## spinel trinickel tetrasulfide(100) slab, slab: large
BEEF-vdW, on RPBE's structures results
BEEF-vdW hydrogen adsorption energy E_ads: -0.16 eV

## Pd3PtB2 (space group P21), (110) surface, slab: large
BEEF-vdW, on RPBE's structures results
BEEF-vdW hydrogen adsorption energy E_ads: -0.27 eV
BEEF-vdW sulfur adsorption energy E_ads: -0.87 eV
E_ads(H) − E_ads(S) (BEEF-vdW): 0.59 eV

## AuCuTi2Si2(112) slab (space group Immm)
BEEF-vdW, on RPBE's structures results
BEEF-vdW hydrogen adsorption energy E_ads: -0.11 eV

## Ta11Li7N16(001) slab (space group P2/m), slab: large
BEEF-vdW, on RPBE's structures results
BEEF-vdW hydrogen adsorption energy E_ads: 0.15 eV

## Nb7BaO9(001) slab (space group P4/mmm)
BEEF-vdW, on RPBE's structures results
BEEF-vdW hydrogen adsorption energy E_ads: 0.37 eV
OH adsorption energy (BEEF-vdW): -0.75 eV
BEEF-vdW adsorption energy of H relative to that of OH: 1.12 eV

## PtBiTe(0001) slab (space group P-3m1)
BEEF-vdW, on RPBE's structures results
BEEF-vdW hydrogen adsorption energy E_ads: 0.67 eV

## Hf3S (space group Cmcm), (010) surface
BEEF-vdW, on RPBE's structures results
BEEF-vdW hydrogen adsorption energy E_ads: -1.09 eV

## Sn4CuIr3(010) slab (space group Pmn21), slab: large
BEEF-vdW, on RPBE's structures results
BEEF-vdW hydrogen adsorption energy E_ads: -0.21 eV
BEEF-vdW sulfur adsorption energy E_ads: -0.76 eV
E_ads(H) − E_ads(S) (BEEF-vdW): 0.55 eV

## Al4Zn2Au3Pd3(010) slab (space group Immm), slab: large
BEEF-vdW, on RPBE's structures results
BEEF-vdW hydrogen adsorption energy E_ads: 0.36 eV
CO adsorption energy (BEEF-vdW): -0.41 eV
BEEF-vdW adsorption energy of H relative to that of CO: 0.77 eV

## AgCuRu2ZrSc2(001) slab (space group I4mm), slab: large
BEEF-vdW, on RPBE's structures results
BEEF-vdW hydrogen adsorption energy E_ads: -0.45 eV
CO adsorption energy (BEEF-vdW): -2.68 eV
BEEF-vdW adsorption energy of H relative to that of CO: 2.23 eV

## NbTiGe4(311) slab (space group F222), slab: large
BEEF-vdW, on RPBE's structures results
BEEF-vdW hydrogen adsorption energy E_ads: 0.07 eV

## Al11Zn10Cu2Pd24Ta(11-20) slab (space group P-3m1), slab: large
BEEF-vdW, on RPBE's structures results
BEEF-vdW hydrogen adsorption energy E_ads: -0.35 eV
BEEF-vdW nitrogen adsorption energy E_ads: -1.30 eV
E_ads(H) − E_ads(N) (BEEF-vdW): 0.95 eV

## WTi7C8(100) slab (space group Fm-3m), slab: large
BEEF-vdW, on RPBE's structures results
BEEF-vdW hydrogen adsorption energy E_ads: -0.24 eV

## Pd16B3(001) slab (space group C2/c)
BEEF-vdW, on RPBE's structures results
BEEF-vdW hydrogen adsorption energy E_ads: -0.32 eV
BEEF-vdW sulfur adsorption energy E_ads: -1.87 eV
E_ads(H) − E_ads(S) (BEEF-vdW): 1.55 eV

## Ti3In2Pb (space group Pmma), (001) surface, slab: large
BEEF-vdW, on RPBE's structures results
BEEF-vdW hydrogen adsorption energy E_ads: 0.05 eV
BEEF-vdW nitrogen adsorption energy E_ads: -1.21 eV
E_ads(H) − E_ads(N) (BEEF-vdW): 1.25 eV

## AlFe2(01-11) slab (space group P-3m1)
BEEF-vdW, on RPBE's structures results
BEEF-vdW hydrogen adsorption energy E_ads: -0.32 eV
BEEF-vdW chlorine adsorption energy E_ads: -1.32 eV
E_ads(H) − E_ads(Cl) (BEEF-vdW): 0.99 eV

## HfTi2CN2 (space group Immm), (001) surface
BEEF-vdW, on RPBE's structures results
BEEF-vdW hydrogen adsorption energy E_ads: 0.10 eV

## VHfS3(001) slab (space group C2/m), slab: large
BEEF-vdW, on RPBE's structures results
BEEF-vdW hydrogen adsorption energy E_ads: 0.06 eV
BEEF-vdW nitrogen adsorption energy E_ads: -0.06 eV
E_ads(H) − E_ads(N) (BEEF-vdW): 0.12 eV

## NbO-type rhenium mononitride(100) slab, slab: large
BEEF-vdW, on RPBE's structures results
BEEF-vdW hydrogen adsorption energy E_ads: -0.52 eV
BEEF-vdW nitrogen adsorption energy E_ads: -0.17 eV
E_ads(H) − E_ads(N) (BEEF-vdW): -0.35 eV

## Cu3AsTe4 (space group Pmn21), (210) surface, slab: large
BEEF-vdW, on RPBE's structures results
BEEF-vdW hydrogen adsorption energy E_ads: 0.11 eV
CO adsorption energy (BEEF-vdW): -0.56 eV
BEEF-vdW adsorption energy of H relative to that of CO: 0.67 eV

## Pt2Ru4Zr3Hf2(001) slab (space group I4/mmm), slab: large
BEEF-vdW, on RPBE's structures results
BEEF-vdW hydrogen adsorption energy E_ads: -0.28 eV
OH adsorption energy (BEEF-vdW): 0.05 eV
BEEF-vdW adsorption energy of H relative to that of OH: -0.33 eV

## Ag9Ru10Zr5Sc10Si(001) slab (space group I4)
BEEF-vdW, on RPBE's structures results
BEEF-vdW hydrogen adsorption energy E_ads: -0.09 eV
CO adsorption energy (BEEF-vdW): -1.51 eV
BEEF-vdW adsorption energy of H relative to that of CO: 1.42 eV

## Ni2SeS (space group R3m), (10-10) surface, slab: large
BEEF-vdW, on RPBE's structures results
BEEF-vdW hydrogen adsorption energy E_ads: 0.37 eV
BEEF-vdW sulfur adsorption energy E_ads: 0.00 eV
E_ads(H) − E_ads(S) (BEEF-vdW): 0.37 eV

## Bi2Pd7IrSb6(10-10) slab (space group P-3m1)
BEEF-vdW, on RPBE's structures results
BEEF-vdW hydrogen adsorption energy E_ads: -0.18 eV
BEEF-vdW sulfur adsorption energy E_ads: -0.52 eV
E_ads(H) − E_ads(S) (BEEF-vdW): 0.34 eV

## ScZrPt6 (space group P63/mmc), (0001) surface
BEEF-vdW, on RPBE's structures results
BEEF-vdW hydrogen adsorption energy E_ads: -0.51 eV
CO adsorption energy (BEEF-vdW): -1.67 eV
BEEF-vdW adsorption energy of H relative to that of CO: 1.15 eV

## Hf6In3N4(0001) slab (space group P-6m2), slab: large
BEEF-vdW, on RPBE's structures results
BEEF-vdW hydrogen adsorption energy E_ads: 0.27 eV

## AlNi6V3(100) slab (space group P21/m)
BEEF-vdW, on RPBE's structures results
BEEF-vdW hydrogen adsorption energy E_ads: -0.36 eV
BEEF-vdW nitrogen adsorption energy E_ads: -1.01 eV
E_ads(H) − E_ads(N) (BEEF-vdW): 0.65 eV

## Hf6C5H(131) slab (space group C2/m)
BEEF-vdW, on RPBE's structures results
BEEF-vdW hydrogen adsorption energy E_ads: -0.23 eV
BEEF-vdW sulfur adsorption energy E_ads: -2.26 eV
E_ads(H) − E_ads(S) (BEEF-vdW): 2.03 eV

## Au7Cu11Si2(001) slab (space group P1)
BEEF-vdW, on RPBE's structures results
BEEF-vdW hydrogen adsorption energy E_ads: -0.06 eV
BEEF-vdW oxygen adsorption energy E_ads: -0.57 eV
E_ads(H) − E_ads(O) (BEEF-vdW): 0.50 eV

## Ni3IrAs3Se5 (space group P1), (100) surface, slab: large
BEEF-vdW, on RPBE's structures results
BEEF-vdW hydrogen adsorption energy E_ads: -0.39 eV
BEEF-vdW sulfur adsorption energy E_ads: 0.01 eV
E_ads(H) − E_ads(S) (BEEF-vdW): -0.41 eV

## TiZr2C3(10-12) slab (space group P-3m1)
BEEF-vdW, on RPBE's structures results
BEEF-vdW hydrogen adsorption energy E_ads: -0.61 eV
OH adsorption energy (BEEF-vdW): -0.27 eV
BEEF-vdW adsorption energy of H relative to that of OH: -0.34 eV